Relaxed structures from a DFT study of As on Ga's site at the P core of the perfect 60° dislocation in GaP (F-43m)

They can include metastable forms and reference structures, such as a clean host or a free molecule. Learned potentials proposed many of the starting structures, and made any amorphous part.

The defect in the dipole's cell (AsGa287P288, charge +1, net moment 1 μB), relaxed in r2SCAN:
576
Lattice="18.2202 -18.9769 -0.8794 21.7806 18.9769 0.4988 0 0 15.4207" pbc="T T T"
P 23.847 -0.41 -0.225
P 22.118 -3.56 0.003
Ga 17.614 -2.764 -0.014
Ga 24.335 -2.753 0.006
P 20.068 -6.719 0.147
Ga 22.286 -5.928 0.127
P 15.457 -3.608 0.073
P 19.849 -16.205 0.192
Ga 15.503 -15.419 0.246
Ga 22.135 -15.404 0.192
P 22.296 -13.033 0.219
Ga 24.568 -12.27 0.236
Ga 17.866 -12.248 0.246
P 17.908 -9.886 0.248
P 24.621 -9.874 0.215
Ga 20.123 -9.085 0.205
P 26.88 -6.646 0.191
Ga 15.644 -5.957 0.206
P 29.165 -3.291 0.176
P 10.573 -0.56 0.222
P 15.652 -13.06 0.304
Ga 26.876 -9.069 0.254
Ga 29.133 -5.755 0.255
Ga 13.531 -9.137 0.361
P 13.479 -6.805 0.367
As 11.297 -2.846 0.409
P 11.33 -9.899 0.482
Ga 31.622 -2.632 0.47
Ga 9.168 -6.121 0.578
P 38.89 -0.417 0.636
P 6.927 -6.739 0.689
P 9.198 -3.784 0.679
P 32.246 -0.309 0.705
Ga 34.558 0.426 0.666
Ga 4.984 -2.74 0.84
P 35.06 2.76 0.805
Ga 33.12 6.763 0.923
P 5.497 -0.417 1.04
Ga 1.166 0.428 1.011
Ga 30.904 3.813 0.964
P 30.894 6.109 1.021
Ga 7.819 0.329 1.053
P 8.472 2.645 1.107
P 28.746 3.009 1.117
Ga 28.69 9.907 1.122
Ga 10.901 3.328 1.24
P 10.877 5.78 1.214
Ga 26.505 6.823 1.197
P 13.133 9.087 1.234
P 26.48 9.154 1.215
P 24.343 5.962 1.307
Ga 13.125 6.662 1.284
P 19.876 9.081 1.331
Ga 15.389 9.879 1.304
Ga 22.092 9.888 1.306
P 15.452 12.272 1.31
P 22.152 12.25 1.335
Ga 24.367 13.07 1.296
P 15.614 2.723 1.413
Ga 17.833 3.542 1.44
Ga 24.464 3.609 1.365
P 17.692 5.914 1.36
Ga 19.91 6.714 1.356
Ga 17.724 13.037 1.352
P 17.919 15.406 1.412
P 24.541 15.427 1.374
Ga 20.205 16.216 1.42
P 13.836 -0.521 1.497
P 22.314 2.759 1.452
Ga 16.001 0.365 1.588
P 20.523 -0.417 1.678
P 27.158 -0.335 1.703
Ga 22.693 0.411 1.662
P 18.752 -3.569 1.934
Ga 20.942 -2.764 1.9
P 25.572 -3.508 1.977
Ga 14.35 -2.812 1.988
Ga 27.827 -2.652 2.032
Ga 29.069 0.875 1.963
Ga 18.783 -15.402 2.128
Ga 21.191 -12.24 2.147
P 21.243 -9.869 2.135
Ga 23.483 -9.084 2.132
P 16.748 -6.741 2.134
P 23.447 -6.702 2.07
Ga 18.939 -5.929 2.066
Ga 25.685 -5.892 2.095
P 16.539 -16.231 2.161
P 18.951 -13.038 2.167
Ga 14.6 -12.246 2.246
P 27.997 -9.912 2.2
Ga 16.812 -9.096 2.18
P 30.267 -6.612 2.213
P 14.618 -9.906 2.276
Ga 12.384 -6.106 2.326
Ga 10.226 -9.171 2.431
Ga 32.557 -5.883 2.352
P 12.284 -3.784 2.404
P 32.714 -3.495 2.404
P 10.202 -6.86 2.498
Ga 35.063 -2.751 2.465
Ga 5.858 -5.961 2.643
P 35.571 -0.415 2.582
Ga 37.858 0.404 2.572
P 5.968 -3.622 2.725
Ga 8.174 -2.93 2.689
Ga 31.359 0.693 2.675
Ga 34.099 3.642 2.752
P 34.175 5.971 2.831
P 2.199 -0.392 2.934
P 31.896 2.966 2.861
P 8.76 -0.673 2.998
Ga 4.482 0.425 2.97
P 5.002 2.76 2.997
Ga 7.351 3.488 3.034
Ga 29.801 6.837 2.971
P 29.773 9.147 3.03
Ga 27.647 3.767 3.065
P 7.461 5.882 3.051
P 27.607 6.078 3.107
Ga 9.747 6.633 3.122
Ga 12.008 9.929 3.142
P 12.169 2.618 3.202
P 14.303 5.891 3.233
Ga 23.23 6.744 3.238
P 16.52 9.083 3.24
P 23.191 9.099 3.225
Ga 25.385 9.919 3.157
P 25.427 12.262 3.204
Ga 12.629 0.255 3.333
P 25.569 2.809 3.298
Ga 14.408 3.502 3.302
P 21.039 5.926 3.288
Ga 16.542 6.7 3.275
Ga 18.761 9.871 3.258
P 18.828 12.242 3.276
Ga 21.068 13.046 3.272
P 21.265 15.409 3.336
Ga 23.511 16.245 3.317
P 18.998 2.752 3.391
Ga 21.186 3.565 3.365
P 17.183 -0.424 3.564
P 23.847 -0.41 3.63
Ga 19.362 0.398 3.565
Ga 25.978 0.484 3.584
Ga 17.616 -2.763 3.84
P 15.463 -3.609 3.932
P 22.117 -3.559 3.857
Ga 24.334 -2.753 3.861
P 19.849 -16.205 4.048
Ga 22.135 -15.404 4.049
P 20.067 -6.718 4.002
P 26.88 -6.645 4.046
Ga 22.285 -5.928 3.982
P 29.165 -3.291 4.031
Ga 15.503 -15.419 4.102
P 22.296 -13.033 4.075
Ga 24.568 -12.27 4.092
Ga 17.866 -12.248 4.102
P 17.907 -9.886 4.104
P 24.621 -9.874 4.07
Ga 20.123 -9.084 4.06
Ga 26.876 -9.069 4.109
Ga 15.646 -5.958 4.064
Ga 29.133 -5.755 4.11
P 10.663 -0.647 4.113
P 15.652 -13.06 4.16
Ga 13.534 -9.141 4.224
P 13.488 -6.813 4.24
P 11.331 -9.896 4.338
Ga 11.164 -2.91 4.299
Ga 31.622 -2.632 4.325
P 6.885 -6.782 4.549
Ga 9.104 -6.132 4.452
P 38.889 -0.418 4.491
Ga 34.558 0.426 4.521
P 9.087 -3.842 4.573
P 32.246 -0.31 4.56
Ga 5.001 -2.741 4.688
P 35.06 2.76 4.66
Ga 30.903 3.814 4.819
Ga 33.119 6.767 4.779
P 5.518 -0.42 4.89
Ga 7.856 0.316 4.908
Ga 1.166 0.427 4.867
P 30.894 6.111 4.876
P 8.483 2.642 4.963
P 28.745 3.01 4.972
Ga 28.667 9.88 4.98
Ga 10.907 3.329 5.091
P 10.879 5.781 5.069
Ga 13.125 6.664 5.139
Ga 26.496 6.81 5.052
P 13.133 9.089 5.089
P 26.462 9.135 5.071
Ga 24.37 13.071 5.148
Ga 24.461 3.604 5.22
P 17.695 5.92 5.215
P 24.336 5.954 5.162
Ga 19.913 6.717 5.211
P 19.878 9.084 5.185
Ga 15.39 9.88 5.159
Ga 22.094 9.89 5.16
P 15.453 12.272 5.165
P 22.154 12.252 5.188
Ga 17.725 13.037 5.207
P 24.551 15.428 5.221
P 15.621 2.734 5.268
P 22.312 2.756 5.307
Ga 17.837 3.55 5.296
P 17.92 15.406 5.267
Ga 20.206 16.216 5.274
P 13.864 -0.504 5.358
P 20.521 -0.418 5.532
Ga 16.015 0.379 5.45
Ga 22.691 0.409 5.517
P 27.158 -0.335 5.558
P 18.753 -3.568 5.79
P 25.571 -3.508 5.832
Ga 14.351 -2.801 5.841
Ga 20.942 -2.764 5.755
Ga 29.068 0.875 5.817
P 23.447 -6.701 5.925
Ga 18.939 -5.928 5.923
Ga 25.684 -5.892 5.95
Ga 27.827 -2.652 5.886
P 16.539 -16.232 6.016
Ga 18.783 -15.402 5.983
P 18.951 -13.038 6.022
Ga 21.191 -12.24 6.002
P 21.243 -9.868 5.99
Ga 16.812 -9.094 6.037
Ga 23.483 -9.083 5.987
P 16.749 -6.74 5.993
Ga 14.6 -12.248 6.103
P 14.62 -9.909 6.137
P 27.997 -9.912 6.055
P 30.267 -6.612 6.068
Ga 12.374 -6.036 6.169
Ga 32.558 -5.883 6.208
P 12.266 -3.713 6.166
Ga 10.227 -9.16 6.287
P 10.204 -6.853 6.347
P 32.715 -3.495 6.259
Ga 35.065 -2.751 6.321
P 35.571 -0.415 6.437
Ga 37.857 0.403 6.427
Ga 5.842 -5.965 6.501
Ga 8.132 -2.959 6.541
Ga 31.359 0.694 6.53
P 5.927 -3.627 6.6
Ga 34.099 3.643 6.606
P 31.896 2.967 6.716
P 34.175 5.972 6.686
P 2.204 -0.394 6.786
Ga 4.492 0.419 6.817
Ga 29.802 6.838 6.827
P 8.758 -0.697 6.853
P 5.006 2.756 6.85
Ga 7.356 3.485 6.885
Ga 27.647 3.766 6.921
P 7.463 5.88 6.905
P 29.774 9.147 6.884
P 27.607 6.077 6.963
Ga 9.748 6.633 6.976
Ga 12.009 9.929 6.997
Ga 25.378 9.914 7.014
P 12.169 2.62 7.054
P 14.303 5.893 7.088
P 21.037 5.926 7.143
Ga 16.543 6.702 7.13
Ga 23.228 6.741 7.094
P 16.521 9.084 7.095
P 23.185 9.095 7.081
Ga 18.762 9.872 7.113
P 18.829 12.242 7.13
P 25.414 12.256 7.062
Ga 21.07 13.046 7.126
Ga 12.615 0.253 7.172
P 18.999 2.754 7.246
P 25.569 2.808 7.153
Ga 14.407 3.504 7.156
Ga 21.187 3.565 7.221
P 21.269 15.408 7.189
Ga 23.516 16.243 7.167
P 17.191 -0.421 7.424
Ga 19.366 0.401 7.423
Ga 25.977 0.483 7.439
P 23.846 -0.41 7.485
P 22.116 -3.559 7.713
Ga 17.622 -2.761 7.698
Ga 24.334 -2.753 7.716
Ga 22.285 -5.927 7.837
P 15.472 -3.601 7.784
P 19.85 -16.207 7.901
Ga 22.136 -15.405 7.9
P 22.297 -13.033 7.928
Ga 24.568 -12.269 7.945
P 24.621 -9.873 7.924
Ga 20.123 -9.084 7.916
P 20.068 -6.717 7.858
P 26.88 -6.645 7.901
Ga 15.639 -5.95 7.917
P 29.165 -3.291 7.886
Ga 15.503 -15.421 7.957
P 15.653 -13.063 8.016
Ga 17.866 -12.248 7.957
P 17.908 -9.886 7.959
Ga 26.876 -9.069 7.964
Ga 29.133 -5.755 7.965
P 10.658 -0.652 7.975
Ga 13.528 -9.123 8.072
P 13.474 -6.793 8.077
Ga 11.182 -2.918 8.101
P 11.33 -9.895 8.192
Ga 31.622 -2.632 8.18
Ga 9.104 -6.129 8.298
P 38.89 -0.418 8.345
P 6.884 -6.782 8.402
P 9.097 -3.84 8.417
P 32.246 -0.309 8.415
Ga 34.558 0.426 8.376
P 35.06 2.759 8.515
Ga 4.973 -2.742 8.552
Ga 33.12 6.768 8.633
P 5.514 -0.424 8.746
Ga 1.167 0.425 8.718
Ga 30.903 3.814 8.674
P 30.894 6.11 8.731
Ga 7.858 0.312 8.751
P 8.483 2.64 8.816
P 28.745 3.009 8.827
Ga 28.666 9.881 8.833
Ga 10.905 3.329 8.941
P 10.879 5.781 8.923
Ga 26.496 6.809 8.907
P 13.134 9.089 8.944
P 26.461 9.134 8.925
P 24.335 5.953 9.017
Ga 13.125 6.664 8.994
P 19.875 9.082 9.041
Ga 15.39 9.88 9.015
Ga 22.09 9.888 9.017
P 22.148 12.249 9.046
P 15.454 12.273 9.02
Ga 24.362 13.069 9.006
P 15.62 2.733 9.122
Ga 24.46 3.603 9.075
P 17.694 5.918 9.071
Ga 19.911 6.716 9.067
Ga 17.727 13.037 9.062
P 17.924 15.406 9.122
P 24.532 15.425 9.085
Ga 20.212 16.215 9.129
P 13.858 -0.505 9.208
P 22.311 2.755 9.163
Ga 17.836 3.549 9.15
Ga 16.01 0.378 9.304
P 20.522 -0.418 9.39
P 27.158 -0.335 9.413
Ga 22.692 0.409 9.373
P 18.755 -3.568 9.648
Ga 20.944 -2.764 9.612
P 25.571 -3.508 9.688
Ga 14.351 -2.8 9.688
Ga 27.827 -2.652 9.742
Ga 29.068 0.875 9.673
Ga 18.784 -15.403 9.837
P 21.243 -9.869 9.845
Ga 23.483 -9.083 9.842
P 16.748 -6.739 9.843
P 23.447 -6.702 9.78
Ga 18.938 -5.928 9.777
Ga 25.684 -5.892 9.805
P 16.54 -16.232 9.872
P 18.952 -13.039 9.877
Ga 21.191 -12.24 9.856
P 27.997 -9.912 9.91
Ga 16.812 -9.093 9.89
P 30.267 -6.612 9.923
Ga 14.599 -12.245 9.955
P 14.618 -9.905 9.982
Ga 12.372 -6.035 10.017
P 12.264 -3.714 9.996
Ga 10.227 -9.161 10.14
Ga 32.558 -5.883 10.063
P 32.716 -3.495 10.114
P 10.204 -6.854 10.196
Ga 35.065 -2.751 10.175
P 35.572 -0.415 10.292
Ga 37.859 0.403 10.282
Ga 5.841 -5.966 10.351
Ga 8.131 -2.96 10.373
Ga 31.359 0.694 10.385
P 5.927 -3.627 10.453
Ga 34.099 3.642 10.461
P 34.175 5.971 10.539
P 2.198 -0.394 10.641
P 31.896 2.966 10.572
P 8.75 -0.694 10.705
Ga 4.481 0.421 10.664
P 5.004 2.757 10.704
Ga 7.353 3.49 10.733
Ga 29.802 6.837 10.682
P 29.774 9.146 10.737
Ga 27.647 3.765 10.776
P 7.461 5.884 10.758
P 27.607 6.076 10.818
Ga 9.748 6.633 10.83
P 12.167 2.619 10.907
P 14.302 5.891 10.944
Ga 23.227 6.74 10.949
P 23.185 9.095 10.937
Ga 12.009 9.929 10.852
Ga 25.377 9.914 10.868
P 25.414 12.255 10.917
Ga 12.604 0.252 11.016
P 25.569 2.808 11.009
Ga 14.406 3.502 11.01
P 21.036 5.925 10.999
Ga 16.542 6.7 10.985
P 16.52 9.082 10.951
Ga 18.761 9.871 10.97
P 18.828 12.242 10.988
Ga 21.069 13.045 10.984
Ga 23.514 16.242 11.032
P 18.997 2.752 11.102
Ga 21.185 3.564 11.076
P 21.267 15.408 11.05
P 17.186 -0.424 11.278
P 23.847 -0.411 11.341
Ga 19.363 0.398 11.278
Ga 25.978 0.483 11.295
P 15.464 -3.606 11.638
P 22.118 -3.56 11.569
Ga 17.617 -2.763 11.554
Ga 24.335 -2.753 11.572
P 20.067 -6.718 11.712
Ga 22.285 -5.928 11.693
P 29.165 -3.29 11.741
P 19.85 -16.206 11.757
Ga 15.503 -15.419 11.811
Ga 22.135 -15.404 11.754
P 22.297 -13.033 11.784
Ga 24.568 -12.269 11.8
Ga 17.866 -12.248 11.811
P 17.907 -9.886 11.813
P 24.621 -9.874 11.78
Ga 20.123 -9.085 11.77
Ga 26.876 -9.069 11.819
P 26.88 -6.645 11.757
Ga 15.644 -5.953 11.771
Ga 29.133 -5.755 11.82
P 10.647 -0.644 11.835
P 15.652 -13.059 11.869
Ga 13.532 -9.132 11.923
P 13.481 -6.801 11.92
Ga 11.165 -2.908 11.907
P 11.332 -9.898 12.044
Ga 31.622 -2.632 12.035
Ga 9.104 -6.134 12.142
P 38.89 -0.418 12.201
Ga 34.559 0.426 12.231
P 6.885 -6.782 12.254
P 9.096 -3.842 12.254
P 32.246 -0.31 12.27
Ga 4.994 -2.746 12.413
P 35.061 2.76 12.37
Ga 30.903 3.814 12.53
Ga 33.12 6.765 12.487
P 5.497 -0.421 12.597
Ga 7.817 0.334 12.574
Ga 1.167 0.427 12.575
P 30.894 6.111 12.587
P 8.476 2.648 12.667
P 28.745 3.01 12.683
Ga 28.667 9.88 12.685
Ga 10.901 3.325 12.793
P 10.878 5.778 12.779
Ga 13.124 6.663 12.849
Ga 26.496 6.81 12.761
P 13.133 9.087 12.8
P 26.462 9.135 12.78
Ga 24.46 3.603 12.93
P 17.692 5.915 12.926
P 24.336 5.953 12.872
Ga 19.911 6.714 12.922
P 19.876 9.081 12.897
Ga 15.389 9.879 12.87
Ga 22.092 9.888 12.873
P 22.152 12.25 12.903
P 15.453 12.272 12.876
Ga 17.725 13.037 12.918
Ga 24.368 13.069 12.863
P 24.547 15.426 12.947
P 15.615 2.727 12.978
P 22.311 2.755 13.018
Ga 17.833 3.545 13.006
P 17.92 15.406 12.978
Ga 20.205 16.215 12.986
P 13.849 -0.517 13.061
P 20.522 -0.419 13.244
Ga 16.006 0.371 13.159
Ga 22.692 0.409 13.228
P 27.159 -0.335 13.268
P 18.753 -3.57 13.503
P 25.572 -3.508 13.543
Ga 14.351 -2.805 13.547
Ga 20.942 -2.765 13.468
Ga 29.069 0.876 13.528
P 23.447 -6.702 13.635
Ga 18.939 -5.93 13.632
Ga 27.827 -2.652 13.597
P 16.539 -16.231 13.726
Ga 18.783 -15.402 13.692
P 18.952 -13.038 13.732
Ga 21.191 -12.24 13.712
P 21.243 -9.869 13.7
Ga 16.812 -9.095 13.746
Ga 23.483 -9.084 13.698
P 16.748 -6.741 13.699
Ga 25.685 -5.892 13.66
Ga 14.599 -12.246 13.81
P 14.618 -9.905 13.838
P 27.997 -9.913 13.766
P 30.267 -6.612 13.778
P 12.254 -3.767 13.784
Ga 12.378 -6.092 13.868
Ga 32.557 -5.883 13.918
Ga 10.227 -9.177 13.993
P 10.204 -6.868 14.038
P 32.714 -3.495 13.97
Ga 35.063 -2.751 14.031
P 35.571 -0.415 14.148
Ga 37.858 0.404 14.137
Ga 5.854 -5.964 14.206
Ga 8.168 -2.943 14.205
Ga 31.36 0.693 14.24
P 5.962 -3.625 14.322
Ga 34.099 3.642 14.317
P 31.896 2.966 14.426
P 34.175 5.971 14.395
P 8.698 -0.658 14.54
P 2.199 -0.393 14.498
Ga 4.483 0.426 14.525
Ga 29.801 6.836 14.538
P 5.003 2.76 14.561
Ga 7.35 3.489 14.592
Ga 27.647 3.767 14.632
P 7.461 5.882 14.615
P 29.773 9.147 14.592
P 27.606 6.078 14.673
Ga 9.747 6.632 14.686
Ga 12.008 9.928 14.707
Ga 25.383 9.917 14.724
P 12.159 2.614 14.769
P 14.299 5.887 14.799
Ga 16.54 6.697 14.841
Ga 23.23 6.742 14.804
P 16.519 9.08 14.806
P 23.19 9.097 14.793
Ga 18.76 9.87 14.824
P 18.827 12.241 14.842
P 25.424 12.259 14.775
Ga 21.068 13.045 14.839
Ga 12.626 0.258 14.877
P 25.569 2.809 14.864
Ga 14.405 3.497 14.867
Ga 21.186 3.564 14.932
P 21.038 5.925 14.854
P 21.264 15.408 14.903
Ga 23.51 16.244 14.884
P 18.998 2.751 14.957
P 17.186 -0.426 15.131
Ga 19.364 0.398 15.133
Ga 25.979 0.484 15.15
